Calculated properties

| compound | space group | case | theory | result |
|---|---|---|---|---|
| Sr3Au2Mg2P4 | P-3m1 | - | HSE06 | formation enthalpy -1.03 eV/atom |
| ordered In₀.₂Al₀.₈P₀.₆As₀.₄ | Imm2 | -3.6% equibiaxial strain in (001), other strain components zero | DD-r²SCANH | calculated band gap 2.22 eV |